Simulation summary

[r2SCAN meta-GGA] TaNb₃V₂N₆ (P3m1), under biaxial strain of +0.75% in the (0001) plane: density of states within about 0.4 eV of the Fermi energy = 0.153 states/eV per atom, strain energy E_s = 2.533 meV/atom, mean in-plane normal stress in the tension-positive convention = 5.607 GPa